DFT results

We ran HSE06-D3(BJ)//r2SCAN+rVV10 with a CCSD(T) cluster correction on the etch step (*O)2SiF2 + CH3F(g) → (*O)SiF3 + *OCH3 (CH3F breaking the Si-O back bond; once the site has reacted with 1 HF) on α-cristobalite SiO2(101) with 4.9 F per nm² (1.63 nm² cell) (remark: r2SCAN+rVV10 missed its lab check on barriers) and found that its energy barrier from the adsorbed reactants to the transition state is 2.89 eV, its barrier height relative to the separated reactants is 2.64 eV, its Ea (reverse) is 2.94 eV and its overall energy barrier (largest rise from any state to a later one) is 2.89 eV.

We ran RPBE//r2SCAN+rVV10 on the reaction PH2* → PH* + H* (decomposition of an adsorbed fragment; the group's H moves to a surface Si atom that is two bonds from its site, and its P atom bonds to a surface Si atom that is two bonds from its site) at the two atoms of one dimer (Si-PH2 and Si-H) on otherwise clean Si(001)-2x1 strained in plane by +3.0% (2.51 nm² slab cell) (remark: r2SCAN+rVV10 missed its lab check on barriers; a bare dimer is flat rather than buckled in some state; a spin crossing wasn't calculated; its electronic state is in doubt; on this stretched face a flat dimer may be lower) and found that its activation energy relative to the initial point of the path is 0.80 eV and its overall energy barrier (largest rise from any state to a later one) is 1.15 eV.